| compound | symmetry | theory | result |
|---|---|---|---|
| AuCuBr4 | C2/c | r²SCAN+rVV10 | electric field gradient (EFG) Vzz at gold nuclei -3.72 ×10²¹ V/m²; Au quadrupolar asymmetry parameter ηQ 0.91 |
| ScMnKS3 | Cmcm | r²SCAN+SOC | m_orb(Mn) for M ∥ [0.13 1 0] 0.007 μB; mL(Mn) with spins along the c direction 0.005 μB |
| Ir5MnV4 | P4/mmm | r2SCAN | E_hull 35 meV/atom; cohesive energy of the solid 6.30 eV atom⁻¹; density of states at the Fermi level 0.75 per eV per atom; bare Sommerfeld coefficient 17.6 mJ/(mol K²); ρ 14.66 g/cm³; formation energy with SOC -0.542 eV atom⁻¹ |
| PtBa2Li | R3m | r²SCAN+rVV10 | product of resistivity and electron mean free path along the least favourable axis 285 ×10⁻¹⁶ Ω m² |